First-principles data

ωB97M-V//r2SCAN+rVV10 predicts that MoF6 adsorbed on hydroxylated wurtzite ZnO(10-10), with 3.0 terminal OH, 3.0 bridging OH and 3.0 H2O per nm² (coverage 0.75 per nm², reacted: MoOF6 (with O from the surface, on Zn)) (remark: not checked against measurements; other products may be lower) has an energy of reactive adsorption from the gas phase, negative for exothermic adsorption of -2.58 eV.

RPBE-D3//r2SCAN+rVV10 predicts that SiH2(NHtBu)2 adsorbed on bare rutile TiO2(110) (coverage 0.65 per nm², reacted: its Si on 1 O, rearranged, and in the adsorbate 1 Si-H bond opened and 1 N-H bond formed) (remark: not checked against measurements; electrons probably enter the slab's conduction band, so it's sensitive to the cell and method; depends on the slab's thickness; other products may be lower) has an energy of reactive adsorption from the gas phase, negative for exothermic adsorption of -2.49 eV.

RPBE-D3//r2SCAN+rVV10 gives tBuOH adsorbed on bare monoclinic ZrO2(-111) (coverage 0.75 per nm², reacted: split into C4H9O (on Zr) and H (on O), 1 O-H bond opened) (remark: other products may be lower) an energy of reactive adsorption from the gas phase, negative for exothermic adsorption of -1.39 eV.

rev-vdW-DF2 gives AsH3 on the bare palladium (111) surface (coverage 0.95 per nm², reacted: split into As (on Pd) and 3 × H (on Pd), 3 As-H bonds opened) (remark: the same calculation in r2SCAN+rVV10 missed its lab check; other products may be lower) an energy of reactive adsorption from the gas phase, negative for exothermic adsorption of -3.99 eV.

rev-vdW-DF2//r2SCAN+rVV10 gives adsorption structure of SF6 on bare, non-hydroxylated β-Si3N4(0001) (coverage 0.67 per nm², reacted: split into SF2 (on N) and 4 × F (on Si), 4 S-F bonds opened) (remark: not checked against measurements; the surface is metastable, as it has a lower form; other products may be lower) an energy of reactive adsorption from the gas phase, negative for exothermic adsorption of -12.57 eV.

rev-vdW-DF2//r2SCAN+rVV10 gives aniline adsorbed on hydroxylated α-Al2O3(0001), with 5.1 terminal OH and 5.1 bridging OH per nm² (coverage 0.73 per nm², reacted: C6H8N (with H from the surface, unbound)) (remark: not checked against measurements; other products may be lower) an energy of reactive adsorption from the gas phase, negative for exothermic adsorption of -1.69 eV.

r2SCAN+rVV10 gives SiH(NMe2)3 adsorbed on bare GaN(10-10) (coverage 1.01 per nm², reacted: split into SiC4H13N2 (on Ga and N) and C2H6N (on Ga), 1 Si-N bond opened) (remark: not checked against measurements; other products may be lower) an energy of reactive adsorption from the gas phase, negative for exothermic adsorption of -3.47 eV.

rev-vdW-DF2 predicts that BCl3 adsorbed on the clean RuO2(110) surface (coverage 0.85 per nm², reacted: split into BCl2 (on O and Ru) and Cl (on Ru), 1 B-Cl bond opened) (remark: the same calculation in r2SCAN+rVV10 missed its lab check; other products may be lower) has an energy of reactive adsorption from the gas phase, negative for exothermic adsorption of -2.85 eV.

ωB97M-V//r2SCAN+rVV10 gives NO/Si(110):H, with each top-layer Si bonded to a single H (coverage 0.80 per nm², reacted: its N on 2 Si, inserted into a surface bond, and in the surface 1 Si-Si bond opened) (remark: not checked against measurements; other products may be lower) an energy of reactive adsorption from the gas phase, negative for exothermic adsorption of -0.67 eV.

HSE06-D3//r2SCAN+rVV10 predicts that O2/Ge(111)-(2×2) adatom/rest-atom reconstruction (bare) (coverage 0.60 per nm², reacted: 2 of its O on 1 Ge, inserted into a surface bond, and in the surface 1 Ge-Ge bond opened) (remark: the same calculation in r2SCAN+rVV10 missed its lab check; other products may be lower) has an energy of reactive adsorption from the gas phase, negative for exothermic adsorption of -1.88 eV.

HSE06-D3//r2SCAN+rVV10 predicts that NH2 adsorbed on the amorphous Ta2O5 surface carrying 4.7 OH per square nanometre (coverage 0.79 per nm², reacted: NH4 (with H2 from the surface, unbound)) (remark: not checked against measurements; one small patch, and a learned potential made the glass; the surface is metastable, as it has a lower form; other products may be lower) has an energy of reactive adsorption from the gas phase, negative for exothermic adsorption of -0.81 eV.

RPBE-D3//r2SCAN+rVV10 gives EtSH adsorbed on zinc-blende ZnS(110), with one H2S for each top Zn, a third of them split into SH and H (coverage 0.82 per nm², reacted: its S on 1 Zn, H2S came loose from the slab, and in the surface 1 S-Zn bond opened) (remark: not checked against measurements; other products may be lower) an energy of reactive adsorption from the gas phase, negative for exothermic adsorption of -0.48 eV.

rev-vdW-DF2 gives ZnEt2 adsorbed on bare tetragonal W2N(001), of the β-Mo2N type (coverage 0.68 per nm², reacted: split into Zn (on W) and 2 × C2H5 (on W), 2 Zn-C bonds opened) (remark: the same calculation in r2SCAN+rVV10 missed its lab check; the surface is metastable, as it has a lower form; other products may be lower) an energy of reactive adsorption from the gas phase, negative for exothermic adsorption of -3.15 eV.

r2SCAN+rVV10 predicts that NF3 adsorbed on the clean Cu2O(111) surface (coverage 0.81 per nm², reacted: split into NO (with O from the surface, unbound) and 3 × F (on Cu), 3 F-N bonds opened) (remark: not checked against measurements; other products may be lower) has an energy of reactive adsorption from the gas phase, negative for exothermic adsorption of -3.66 eV.

ωB97M-V//r2SCAN+rVV10 predicts that atomic N on the fluorinated (110) surface of rutile GeO2, with on-top F at 5.6 per nm² and bridging F at 5.6 per nm² (coverage 0.93 per nm², reacted: NF (with F from the surface, on Ge)) (remark: not checked against measurements; depends on the slab's thickness; other products may be lower) has an energy of reactive adsorption from the gas phase, negative for exothermic adsorption of -0.22 eV.

r2SCAN+rVV10 gives HBr adsorbed on the clean ZrN(100) surface (coverage 0.73 per nm², reacted: split into Br (on Zr) and H (on Zr), 1 Br-H bond opened) (remark: this method missed its lab check; the program warned about an electronic state) an energy of reactive adsorption from the gas phase, negative for exothermic adsorption of -2.98 eV.

HSE06-D3//r2SCAN+rVV10 predicts that CF on trimethylsilylated α-cristobalite SiO2(101) (2.4 OSiMe3 and 2.4 OH per nm²) (coverage 0.61 per nm², reacted: C2H3F (with CH3 from the surface, on Si)) (remark: not checked against measurements; one of several forms of this termination; other products may be lower) has an energy of reactive adsorption from the gas phase, negative for exothermic adsorption of -3.26 eV.

RPBE-D3//r2SCAN+rVV10 predicts that BCl3 adsorbed on bare amorphous HfO2 (coverage 0.84 per nm², reacted: split into BCl2 (on Hf and O) and Cl (on Hf), 1 B-Cl bond opened) (remark: not checked against measurements; one small patch, and a learned potential made the glass; other products may be lower) has an energy of reactive adsorption from the gas phase, negative for exothermic adsorption of -2.71 eV.

RPBE-D3//r2SCAN+rVV10 predicts that WCl5 adsorbed on the clean AlN(10-10) surface (coverage 1.08 per nm², reacted: split into WCl4 (on Al and N) and Cl (on Al), 1 W-Cl bond opened) (remark: not checked against measurements; other products may be lower) has an energy of reactive adsorption from the gas phase, negative for exothermic adsorption of -6.10 eV.

r2SCAN+rVV10 predicts that adsorption structure of WCl5 on bare, non-hydroxylated β-Ga2O3(010) (coverage 0.73 per nm², reacted: split into WCl4 (on Ga and O) and Cl (on Ga), 1 W-Cl bond opened) (remark: not checked against measurements; the surface is metastable, as it has a lower form; other products may be lower) has an energy of reactive adsorption from the gas phase, negative for exothermic adsorption of -5.15 eV.